Calculated properties

| Compound | Symmetry | System | Method | Magnetic moment per atom [μB/atom] |
|---|---|---|---|---|
| (100)-oriented monoclinic GeNi$_{5}$ surface | C2/m | film 7.4 angstroms in thickness | r²SCAN | 0.42 |
| (010)-oriented orthorhombic CrLaSe$_{3}$ surface | Pnma | film 3.9 angstroms in thickness | PBEsol | 0.60 |
| hexagonal Br$_{2}$Mn | P6$_{3}$mc | free-standing 2D crystal, 1L nanosheet | HSE06 | 1.67 |
| monoclinic AsMnS$_{4}$ | C2/m | - | r²SCAN | 0.38 |